Formula & Symmetry & Case & Functional & Remark & Result \\
\hline
ordered In$_{0.75}$Al$_{0.25}$As & P$\bar{4}$3m & Li$_\text{i}$ center, alloy with an ordered atomic arrangement & DD-RSH-CAM & a lower state may be missing; this method missed its lab check & most positive stable charge state 1 e; q$_{min}$ (lowest stable charge state) 0.00 e \\
amorphous Ga-Zn oxide (Ga:Zn = 1:5) & - & Zn atom (bonded to 4 O at 1.96 to 2.16 Å), defect-free, quenched sample 6 & DFT-r2SCAN & such values missed their lab check; a learned potential made the glass & ⁶⁷Zn C_Q 18.3 MHz; EFG asymmetry parameter η 0.18 \\
interstitial O in amorphous In-Ga-Zn oxide (In:Ga:Zn = 3:2:1) & - & at a site where it rests at charge 0 as a peroxide ion, with O bonded to Ga at 1.89 Å, Ga at 2.06 Å, and O bonded to Ga at 2.08 Å, In at 2.15 Å, In at 2.34 Å & DFT-r2SCAN & a learned potential made the glass; not checked against measurements, and a related check on crystals missed; a single hole may be bound too weakly; one site in one model & correlation energy U -0.30 eV \\
alpha-quartz SiO2 & P3221 & Zr on Si's site next to a vacancy of O, net spin 0 μB at charge 0 and 1 μB at charge -1 & HISS & such barriers missed their lab check, and real ones can be far lower & activation barrier for capture of an electron at charge 0, Marcus model 0.03 eV \\
elementary step PH$_{3}$* → PH$_{2}$* + H* at the Al/Ru-terminated (110) surface of RuAl & - & - & r2SCAN+rVV10//rev-vdW-DF2 & the same calculation in rev-vdW-DF2 missed its lab check; the saddle is mainly another motion than the bond's breaking; the slab's lower magnetic state isn't used & E$_{a}$ from the adsorbed reactant 0.04 eV; transition-state energy relative to the gas-phase reactant -1.87 eV \\
amorphous In-Ga-O with In:Ga = 1:5 & - & Ga atom (bonded to 4 O; 3.89 Å from the defect) at interstitial H (charge +1; as a hydroxyl; nearest metals Ga at 2.3 Å, Ga at 2.6 Å, Ga at 2.8 Å, Ga at 2.8 Å and Ga at 2.8 Å) & LAK on r2SCAN geometries & such values missed their lab check; a learned potential made the glass & gallium-71 quadrupolar coupling C_Q 17.3 MHz \\
hydroxylated wurtzite ZnO(0001), with 5.6 bridging OH per nm² & - & Cl atom (bonded to B) of intact adsorbed BCl3, coverage 0.92 per nm² & r2SCAN+rVV10 & the slab has an unscreened polarization field; at best metastable, as a reacted form is lower; a bond of the surface opens & length of the Cl–B bond 1.82 Å; height above the topmost non-hydrogen atom of the adsorbate-free surface 3.2 Å \\
amorphous In-Zn-O with In:Zn = 5:1 & - & Zn atom (bonded to 4 O; 3.41 Å from the defect) at an O vacancy holding one H (charge +1; as H on metal; the missing O was bonded to 4 In; nearest metals In at 2.0 Å, In at 2.4 Å, In at 2.4 Å, In at 2.9 Å and In at 3.4 Å) & DFT-r2SCAN & such values missed their lab check; a learned potential made the glass & ⁶⁷Zn C_Q 15.1 MHz; EFG asymmetry parameter η 0.30 \\
baddeleyite (ZrO$_{2}$) & - & (Cl$_\text{O}$–Sc$_\text{Zr}$) defect complex, charge -1, spin 1/2, on the O site with 3 Zr at a mean 2.09 Å, about C1 symmetry, nucleus: Cl with 1 Sc at 2.40 Å, 2 Zr at 2.44 to 2.56 Å and 3 O at 2.69 to 2.74 Å, part of the defect, 2.44 Å from the atom with the most spin & DFT-HSE06 & - & ³⁵Cl quadrupole coupling constant 9.59 MHz; EFG asymmetry parameter η 0.66; ∫(ρ↑ − ρ↓) dV over the atom's Voronoi cell 0.013 electrons; local p-channel spin population (PAW-sphere projection) -0.002 electrons; N$_{d}$↑ − N$_{d}$↓ in the atom's PAW sphere 0.003 electrons \\
amorphous Ga-Zn-O with Ga:Zn = 1:1 & - & Zn atom (bonded to 4 O; 2.60 Å from the defect) at interstitial H (charge -1; as a hydroxyl; nearest metals Ga at 2.5 Å, Zn at 2.6 Å, Zn at 2.7 Å, Ga at 2.7 Å and Ga at 3.6 Å) & DFT-r2SCAN & such values missed their lab check; a learned potential made the glass; metals trap two of the electrons; includes a lasting rearrangement of the glass & ⁶⁷Zn C_Q -18.8 MHz; EFG asymmetry parameter η 0.48 \\
alpha-Al2O3 & R-3c & Se on O's site, charge +1, spin 1/2, about C2 symmetry & PBEsol on HSE06 geometries & this charge is never the stable one & total spin population on the Al atoms 0.06 electrons; total spin population on the O atoms 0.41 electrons; total spin population on the Se atoms 0.53 electrons \\
zinc-blende GaAs & F$\bar{4}$3m & Ir$_\text{i}$ center, charge +2, spin 1/2, about Cs symmetry, nucleus: As with 1 Ir at 2.44 Å and 3 Ga at 2.48 Å, 2.44 Å from the atom with the most spin & PBEsol on HSE06 geometries & the isotropic part lacks core polarization; in a test radical the isotropic part was over 25% off the all-electron value & isotropic part of the ⁷⁵As hyperfine interaction 99.6 MHz; ⁷⁵As anisotropic hyperfine constant b (A∥ = a + 2b) 36.6 MHz \\
the aqueous oxidation of the Si-H bond of Si(SiH3)(OH)2-H (a cluster model of silicon) by H2SO5 & - & 3 further explicit waters, etchant at 1 mol/L, its parts already together, multistep oxidation & ωB97M-V/C-PCM//B3LYP-D4 & this method missed its lab check & G$_{rel}$ of the reactant complex (RC) at 25 °C, with the infinitely separated reactants set to zero 13.2 kJ mol⁻¹; Gibbs free energy of the first transition state (Si-O bond formation and H transfer) relative to the separated reactants at 25 °C 57.4 kJ mol⁻¹; Gibbs free energy of the intermediate (adduct) relative to the separated reactants at 25 °C 38.0 kJ mol⁻¹; Gibbs energy of TS II relative to the separated reactants, H–O bond formation, Si–H bond cleavage, O–O bond cleavage and 2 H transfers, 25 °C 97.6 kJ mol⁻¹; free energy of the product complex with respect to the isolated reactants at 25 °C -448.8 kJ mol⁻¹ \\
gas-phase adduct of MoClF$_{3}$ with HF preceding protonolysis to MoF$_{4}$ and HCl & - & 2S+1 = 3 & ωB97X-D3(BJ) & - & r_Mo–Cl (bond cleaved in the reaction) 2.27 Å; Mayer bond order for the molybdenum–chlorine bond that undergoes cleavage in the reaction 0.98; r_H–F (bond cleaved in the reaction) 0.94 Å; Mayer bond order for the hydrogen–fluorine bond that undergoes cleavage in the reaction 0.90; distance between the Mo and F atoms that become bonded in the reaction 2.37 Å; Mayer bond order of the Mo–F bond formed in the reaction 0.21 \\
the gas-phase ligand exchange RuCl4 + SiH2Cl2 → RuHCl3 + SiHCl3 & - & - & transition-state theory with Eckart tunneling on CCSD(T)//ωB97X-D3(BJ) & not checked against measurements; a ground state's spin is unsure; its basis overbinds saddles with such heavy atoms, so the barrier is probably too low & log₁₀ of the rate coefficient in cm³ molecule⁻¹ s⁻¹ at 100 °C in the high-pressure limit -23.3; log₁₀ of the rate coefficient in cm³ molecule⁻¹ s⁻¹ at 200 °C in the high-pressure limit -21.6; log₁₀ of the rate coefficient in cm³ molecule⁻¹ s⁻¹ at 300 °C in the high-pressure limit -20.4; log₁₀ of the rate coefficient in cm³ molecule⁻¹ s⁻¹ at 400 °C in the high-pressure limit -19.6 \\
monoclinic Ga$_{2}$O$_{3}$ & - & (Li$_\text{Ga}$–N$_\text{O}$) defect complex, charge +2, at a 3-fold site of O and a 4-fold site of Ga, C1 symmetry, local vibrational mode: the highest of 3 & RPBE at r2SCAN's lattice & its lab check passed, but had no case like this & harmonic vibrational frequency (80-site supercell, single k-point) 1084 cm⁻¹ \\
ordered Hf$_{0.5}$Zr$_{0.5}$O$_{2}$ & Cmmm & Sr$_\text{Hf}$ center & DFT-HSE06 & the host's gap may be too narrow & charge-state transition level (2-/+) referenced to the VBM 0.68 eV; charge-state transition level (2-/+) under the CBM 4.68 eV \\
N$_{2}$O adsorbed on (110)-oriented molybdenum after prior adsorption of 2.3 C₅H₅ groups per nm² & - & in-plane cell area 1.75 nm² & rev-vdW-DF2 & an adsorbed state may be short-lived; it may split as it lands & shortest N–Mo bond length between adsorbate and surface 2.06 Å; shortest O–Mo bond length between adsorbate and surface 2.00 Å; N-N bond length of the adsorbed species 1.35 Å; internal N-O bond length of the adsorbate 1.47 Å \\
Mn substituting for Al at the Σ5 (210)[001] symmetric tilt grain boundary in CsCl-type NiAl & - & 1.36 solute atoms per nm² & LDA + Landauer transport & the same calculation in r2SCAN missed its lab check on pure metals' clean boundaries; what a magnetic solute adds depends strongly on the functional; may not be converged & specific resistance, ↑ spin channel only 1.63 fΩ m²; RA_↓ 1.67 fΩ m² \\
pristine monoclinic HfO$_{2}$($\bar{1}$11) & - & O atom (bonded to C, and to Hf of the surface; O-C 1.27 Å, O-surface Hf 2.17 Å) of intact adsorbed W(CO)6, adsorption density 0.76 nm⁻² & PBEsol ΔSCF on r2SCAN+rVV10 geometries & its lab check passed, but had no case like this & binding energy E$_{b}$ of the oxygen 1s level with respect to the vacuum level of the surface without adsorbates (calibrated to one measured line) 536.58 eV; XPS chemical shift of O 1s from the substrate component 0.92 eV \\
amorphous In-Ga-O with In:Ga = 1:2 & - & Ga atom (bonded to 5 O; 3.72 Å from the defect) at an O vacancy holding one H (charge -1; as H on metal; the missing O was bonded to 2 In and 2 Ga; nearest metals In at 1.8 Å, Ga at 2.0 Å, In at 2.1 Å, Ga at 2.5 Å and Ga at 3.7 Å) & HSE06 on r2SCAN geometries & such values missed their lab check; a learned potential made the glass; metals trap two of the electrons, and in HSE06 such forms are almost never as stable as charge +1 & gallium-71 quadrupolar coupling C_Q -16.2 MHz \\
BN & F$\bar{4}$3m & Cr$_\text{B}$ center, charge -1, spin 2, about Cs symmetry, nucleus: N with 3 B at 1.50 to 1.51 Å and 1 Cr at 1.84 Å, 1.84 Å from the atom with the most spin & r2SCAN on HSE06 geometries & in a test radical the isotropic part was over 25% off the all-electron value & ¹⁴N Fermi contact hyperfine constant -2.42 MHz; ¹⁴N anisotropic hyperfine constant b (A∥ = a + 2b) -0.46 MHz \\
a-InGaZnO$_{4}$ (6.9 OH/nm²) & - & C atom (in C6H16HfN2; bonded to 3 H and N; one of 2 alike) of the adsorbed product of the step O-H* + O-Hf(NEtMe)3* → (O)2Hf(NEtMe)2* + HNEtMe (earlier: Hf(NEtMe)4 binds at O-H and loses NEtMe as HNEtMe), adsorption density 0.86 nm⁻² & HSE06 ΔSCF on r2SCAN+rVV10 geometries & its lab check passed, but had no case like this; one small patch, and a learned potential made the glass; the surface is metastable, as it has a lower form; the product may have lower forms & binding energy E$_{b}$ of the carbon 1s level with respect to the vacuum level of the surface without adsorbates (calibrated to one measured line) 290.90 eV \\
monolayer of AlGaTe$_{3}$ adopting the α-In$_{2}$Se$_{3}$ structure, layer sequence Te–Ga–Te–Al–Te from top to bottom & - & polar form = fourfold metal below, reversed form = fourfold metal above, evaluated at the polar form's lattice & DFT (LDA) & not checked against measurements; the gap closes away from the polar form, so it's sensitive to the k-mesh; the polar form is unstable & total-energy difference E − E(polar) -404.70 meV per 5-atom cell \\
ZrO$_{2}$ in the polar orthorhombic Pca2_1 structure with Sr replacing 3.12% of the cations and O vacancies on 1.56% (compensating) and 3.12% (uncompensated) of the O sites & - & at zero stress, single quasirandom Zr$_{31}$SrO$_{61}$ supercell without domain walls, tensor axes: 1 long axis, 3 along P (P = 0 in fluorite) & DFT-PBEsol & not checked against measurements & elastic modulus C11 334 GPa; elastic modulus C22 340 GPa; elastic modulus C33 331 GPa; elastic modulus C23 118 GPa; elastic modulus C13 112 GPa; elastic modulus C12 137 GPa \\
cuprite (Cu$_{2}$O) & - & (V$_\text{O}$–H$_\text{i}$) defect complex, charge -1, C2v symmetry, atom: the defect's H, with 4 Cu as neighbours & DFT-r2SCAN & - & largest wavenumber from the one-atom partial Hessian (rest of the lattice frozen) 1207 cm⁻¹; Einstein-oscillator wavenumber ν̃_E for one atom vibrating along its second-stiffest axis in an otherwise rigid lattice 988 cm⁻¹; ν̃_E (softest axis, all other atoms fixed) 550 cm⁻¹ \\
clean In$_{0.5}$Ga$_{0.5}$As(110) & - & etch step *InCl + HCl(g) → *InCl-Cl + H (on 1 As) (HCl splitting its H-Cl bond; once the site has reacted with 1 HCl), simulation cell of 1.46 nm² & HSE06-D3(BJ)//r2SCAN+rVV10 & not checked against measurements; a higher saddle may lie on the way; other bonds change too; the alloy is an ordered stand-in; the product isn't quite the equation's; the saddle covers only a later part of the step; the saddle covers only part of the step & reverse barrier 0.66 eV \\
protonolysis reaction ZrCl$_{4}$ + HN(CH$_{3}$)$_{2}$ → Zr(N(CH$_{3}$)$_{2}$)Cl$_{3}$ + HCl in the gas phase & - & - & ωB97X-D3(BJ) & - & length of the first reactant's zirconium–chlorine bond undergoing reaction 2.31 Å; Mayer bond order (MBO) of the reactive Zr–Cl bond in the first reactant 1.12; first reactant's Hirshfeld charge on zirconium 0.63 e; R_H–N (reacting bond in reactant 2) 1.01 Å; MBO of the reacting H–N bond in reactant 2 0.98 \\
anation of aqueous [SnCl$_{2}$(H$_{2}$O)] by Cl⁻ to give [SnCl$_{3}$]⁻ and H$_{2}$O & - & - & PBE0-D3(BJ)/SMD//B3LYP-D4 with no outer waters & the same calculation in ωB97M-V/SMD missed its lab check; the method's mean absolute error on like measurements is 10.0 log units & log₁₀ K$_{bind}$ (25 °C) 9.7 \\
amorphous In-Ga-O with In:Ga = 2:1 & - & O atom (bonded to 3 Ga; 2.42 Å from the defect) at interstitial H (charge +1; as a hydroxyl; nearest metals Ga at 2.4 Å, In at 2.6 Å, Ga at 2.7 Å, In at 2.7 Å and Ga at 2.8 Å) & LAK on r2SCAN geometries & such values missed their lab check; a learned potential made the glass & ¹⁷O C_Q 4.92 MHz \\
RhAl & Pm-3m & Ag on Rh's site, rich limits set by the pure elements or spontaneous vacancies, ignoring other compounds & RPBE on r2SCAN geometries & not checked against measurements & dissolution energy of Ag from bulk Ag (Rh-rich) 2.50 eV; dissolution energy of Ag from bulk Ag (Al-rich) 0.91 eV \\
bixbyite In$_{2}$O$_{3}$ & Ia$\bar{3}$ & (C$_\text{O}$–Ti$_\text{In}$) defect complex, charge +1, C1 symmetry, local vibrational mode: the highest of 2 & DFT-r2SCAN & its lab check passed, but had no case like this & ω$_{harm}$ 825 cm⁻¹; vibrational frequency in the harmonic approximation with the defect's C labelled as ¹³C rather than ¹²C 801 cm⁻¹ \\